Na2In(CO3)(PO4) in P2_1/m by r²SCAN → hull distance 20 meV/atom, cohesive energy 5.04 eV atom⁻¹, mass density 3.29 g/cm³
Sr2AuGa7 in P-4m2 by r²SCAN → DOS at the Fermi level (SOC included) 0.24 per eV per atom
Fe5CoGa2 in Pbam by r²SCAN → bulk elastic modulus 163 GPa
PrIrIn5 in P4/mmm by r²SCAN (remark: 4f levels left out) → calculated E_gap 0.00 eV